First-principles data

compound & symmetry & functional & onset of direct absorption at 1 per μm [eV] & computed onset above band gap [eV] & onset of direct absorption at 10 per μm [eV] & direct absorption at 589 nm [per μm] & efficiency of an ideal solar cell 0.5 μm thick by direct absorption [%] \\
\hline
KPbBiCl$_6$ (potassium lead bismuth chloride) & No. 163 & r2SCAN shifted to the HSE06 gap+SOC & 3.62 & 0.21 & 3.84 & 0.00 & 0.9 \\